With r2SCAN with HSE06 band edges, we obtain for W on Nb's site in Cu6TaNbSe8 [F-43m] (in the growth that favours it most) (remark: further charges may be stable) a formation energy ΔEf with the Fermi level at the center of the bandgap of 0.23 eV.